{"compound": "cubic boron arsenide", "system": "interstitial Fe atom (Fe_{i}), 1×10^20 uncharged defects per cm³, each with 2 unpaired electrons", "method": "HSE06 (partly with r2SCAN force constants) + T-matrix and Boltzmann transport", "remark": "the same calculation in r2SCAN missed its lab check; leaves out scattering by the defect's spin or reorientation; from a small supercell, whose images affect the defect strongly", "lattice thermal conductivity κL at 300 K for a boundary mean free path of 20 nm [W/(m K)]": 17.1, "lattice thermal conductivity κL at 300 K for a boundary mean free path of 100 nm [W/(m K)]": 41.2, "lattice thermal conductivity κL at 300 K for a boundary mean free path of 1000 nm [W/(m K)]": 81.1}
{"compound": "beta-silicon carbide", "system": "Zn-on-Si substitution (Zn_{Si}), q = -2, defect density 1×10²⁰ cm⁻³, without phonon-carrier scattering", "method": "PBEsol (partly with r2SCAN force constants) + T-matrix and Boltzmann transport", "remark": "the same calculation in r2SCAN missed its lab check on dopants that give free carriers; the defect's scattering is probably a little low; may not be converged in the phonon mesh", "LTC at 300 K with the defect modelled solely by changes in interatomic force constants [W/(m K)]": 321}